At the r²SCAN+rVV10 level, Si2H6 adsorbed on hydroxylated monoclinic HfO2(001), with 7.6 bridging OH per nm² (coverage 0.95 per nm², intact) shows an adsorption-induced change in vacuum level, ΔE_vac of -0.06 eV.